Calculated properties

Task: estimate the dielectric-dependent range-separated hybrid r2SCAN result for free-standing hexagonal BN monolayer with one N atom replaced by CO.
Answer: preferred charge state when the Fermi level lies at the middle of the band gap 0.00 e, upper limit of the stable charge-state range 1 e and smallest stable q (signed) -1 e

Q: What does r2SCAN+rVV10 give for Pd_Se defect in a free-standing 2H-MoSe2 monolayer?
A: The preferred charge state when the Fermi level lies at the middle of the band gap is 0.00 e.

Q: What does rev-vdW-DF2 give for an adatom of S on free-standing puckered monolayer GeS?
A: The preferred charge state when the Fermi level lies at the middle of the band gap is 0.00 e.

Task: estimate the dielectric-dependent range-separated hybrid r2SCAN result for C substitutional at the S site of freestanding single-layer 1T-ZrS2 (remark: a charge is only barely stable).
Answer: preferred charge state when the Fermi level lies at the middle of the band gap 0.00 e, upper limit of the stable charge-state range 2 e and smallest stable q (signed) -2 e

Task: estimate the dielectric-dependent range-separated hybrid r2SCAN result for substitutional Sb on the Ga site in freestanding GaS monolayer.
Answer: preferred charge state when the Fermi level lies at the middle of the band gap 0.00 e, upper limit of the stable charge-state range 2 e and smallest stable q (signed) -2 e

Q: What does r2SCAN+rVV10 give for Pd_S point defect in a free-standing Cairo-pentagonal PdS2 monolayer?
A: The preferred charge state when the Fermi level lies at the middle of the band gap is 0.00 e.

Q: What does HSE06 give for the O adatom on freestanding monolayer 2H-WSe2 under 2% biaxial tensile strain?
A: The preferred charge state when the Fermi level lies at the middle of the band gap is 0.00 e and the sole stable charge state is 0.00 e.

Q: What does rev-vdW-DF2 give for Bi_P in single-layer phosphorene without substrate?
A: The preferred charge state when the Fermi level lies at the middle of the band gap is 0.00 e.

Q: What does dielectric-dependent range-separated hybrid r2SCAN give for substitutional Ag on the In site in freestanding InSe monolayer (remark: a charge is only barely stable)?
A: The preferred charge state when the Fermi level lies at the middle of the band gap is 0.00 e, the upper limit of the stable charge-state range is 1 e and the smallest stable q (signed) is -2 e.

Q: What does dielectric-dependent range-separated hybrid r2SCAN give for Y on S's site in free-standing monolayer 2H-WS2?
A: The preferred charge state when the Fermi level lies at the middle of the band gap is 0.00 e, the upper limit of the stable charge-state range is 1 e and the smallest stable q (signed) is -1 e.

Q: What does rev-vdW-DF2 give for the W_Mo-V_Te defect pair in a free-standing 2H-MoTe2 monolayer?
A: The preferred charge state when the Fermi level lies at the middle of the band gap is 0.00 e.

Q: What does dielectric-dependent range-separated hybrid r2SCAN give for Co substitutional at the Hf site of freestanding single-layer 1T-HfS2 (remark: a charge is only barely stable)?
A: The preferred charge state when the Fermi level lies at the middle of the band gap is -1 e, the upper limit of the stable charge-state range is 2 e and the smallest stable q (signed) is -2 e.

Q: What does r2SCAN+rVV10 give for H substitutional at the Se site of freestanding single-layer 1T-PtSe2?
A: The preferred charge state when the Fermi level lies at the middle of the band gap is 0.00 e.

Task: estimate the r2SCAN+rVV10 result for in-plane C_S + V_S pair in a suspended 2H-MoS2 monolayer.
Answer: preferred charge state when the Fermi level lies at the middle of the band gap 0.00 e

Q: What does r2SCAN+rVV10 give for Ti substitutional at the S site of freestanding single-layer 1T-SnS2 (remark: a further charge may be stable)?
A: The preferred charge state when the Fermi level lies at the middle of the band gap is 1 e.

Q: What does dielectric-dependent range-separated hybrid r2SCAN give for the in-plane V_O–V_O complex in freestanding single-layer SnO (remark: a further charge may be stable)?
A: The preferred charge state when the Fermi level lies at the middle of the band gap is 0.00 e, the upper limit of the stable charge-state range is 2 e and the smallest stable q (signed) is -2 e.

Q: What does HSE06 give for Co on Pt's site in free-standing monolayer 1T-PtS2?
A: The preferred charge state when the Fermi level lies at the middle of the band gap is -1 e, the upper limit of the stable charge-state range is 0.00 e and the smallest stable q (signed) is -1 e.

Q: What does HSE06 give for substitutional Zn on the Ga site in freestanding GaSe monolayer?
A: The preferred charge state when the Fermi level lies at the middle of the band gap is -1 e, the upper limit of the stable charge-state range is 1 e and the smallest stable q (signed) is -1 e.

Task: estimate the HSE06 result for P on Se's site in free-standing monolayer WSSe (Janus 2H).
Answer: preferred charge state when the Fermi level lies at the middle of the band gap -1 e, upper limit of the stable charge-state range 0.00 e and smallest stable q (signed) -1 e

Q: What does r2SCAN+rVV10 give for Ta replacing one Mo atom in an isolated Janus MoSSe monolayer of 2H type?
A: The preferred charge state when the Fermi level lies at the middle of the band gap is -1 e.

Task: estimate the HSE06 result for an adatom of Au on free-standing puckered monolayer SnSe.
Answer: preferred charge state when the Fermi level lies at the middle of the band gap 1 e, upper limit of the stable charge-state range 1 e and smallest stable q (signed) -1 e

Task: estimate the HSE06 result for substitutional Bi on the Cl site in freestanding BiOCl monolayer (remark: a further charge may be stable).
Answer: preferred charge state when the Fermi level lies at the middle of the band gap 2 e, upper limit of the stable charge-state range 2 e and smallest stable q (signed) -2 e

Q: What does HSE06 give for Si substitutional at the Sn site of freestanding single-layer 1T-SnSe2 (remark: a further charge may be stable)?
A: The preferred charge state when the Fermi level lies at the middle of the band gap is 0.00 e, the upper limit of the stable charge-state range is 2 e and the smallest stable q (signed) is 0.00 e.